Simulation summary

α-cristobalite SiO2(101) surface with 4.9 single silanol groups per nm², C atom (in C9H22N3, which has no bond to the surface; bonded to 3 H and C; one of 4 alike) of reacted N,N'-diisopropyl-N'',N''-dimethylguanidine (turned into C9H22N3 (with H from the slab, with no bond to the surface)), coverage 0.61 per nm² by HSE06 ΔSCF on r²SCAN+rVV10 geometries (remark: its lab check passed, but had no case like this; other products may be lower) => C 1s XPS peak position on a binding-energy scale zeroed at the adsorbate-free surface's vacuum level and calibrated with one measured line 290.88 eV